Calculated properties

PBE predicts that a sheet of SnPt₂Te₆ has an electron affinity χ of 4.34 eV.